DFT results

r2SCAN+rVV10 run on BF3 adsorbed on aminated monoclinic HfO2(001), with 3.8 bridging NH2 and 3.8 bridging OH per nm², coverage 0.95 per nm², intact (remark: the surface is metastable, as it has a lower form) finished: shortest bond from adsorbate F to surface Hf = 2.46 Å, shortest bond from adsorbate B to surface O = 1.46 Å, shortest hydrogen bond (O-H···F, from the surface's H to the acceptor) = 1.67 Å, largest change in B-F bond length on adsorption = 0.135 Å